Computed values

crystal, symmetry, system, functional, result
trigonal ZnGeN₂, "P3m1, trigonal", "(11-20) surface, thickness t = 9.6 Å", PBE, average distance from each atom to its closest neighbor 1.877 Å; height difference between the highest and lowest nuclei in the film 8.520 Å; minimum nearest-neighbour distance 1.769 Å
AgCuSn, -, "(001)-oriented slab, about 13 Å thick, with antimony in place of the outermost tin", PBEsol, average distance from each atom to its closest neighbor 2.685 Å; thickness d from the bottommost to the topmost atom 9.961 Å; nearest-neighbour separation between a substitutional atom and the host film 2.746 Å